Computed values

NbSe2ICl (space group P-1), S substituting for Cl, 1 in 6 by r²SCAN+D3(BJ) => net spin moment of the cell 1 μB, largest spin moment on one atom 0.526 μB
CrGe2F6 (space group P-1), V_F^0 (site 2 of 3), supercell size: 36 atoms by BEEF-vdW => net spin moment of the cell 15 μB, largest spin moment on one atom 3.725 μB
CdZn2Te3 (space group Cc), Tl substituting for Cd, 1 in 6 by r2SCAN meta-GGA (remark: doubtful: the moment doesn't fit the electron count, so bands are partly filled on this k-mesh) => net spin moment of the cell 0.889 μB, largest spin moment on one atom 0.154 μB
zinc metasilicate ilmenite, Ta_Zn, 1/8 substitution by r²SCAN+D3(BJ)-ATM => net spin moment of the cell 3 μB, largest spin moment on one atom 1.261 μB
CoTeBr (space group C2/m), Co_i^0, supercell size: 36 atoms by rVV10 => net spin moment of the cell 1 μB, largest spin moment on one atom 1.256 μB
SiO2 (silica) (space group C2/c), Ir_Si (site 2 of 2), 1/18 substitution by r²SCAN+D3(BJ) (remark: doubtful: the cell isn't fully relaxed) => net spin moment of the cell 1 μB, largest spin moment on one atom 0.396 μB
VPd3 (space group Pm-3m), Fe substituting for V, 1 in 8 by r2SCAN meta-GGA (remark: doubtful) => net spin moment of the cell 14.53 μB
CaSnO3 (space group R-3), Ru substituting for Sn, 1 in 8 by mBEEF => net spin moment of the cell 2 μB, largest spin moment on one atom 1.567 μB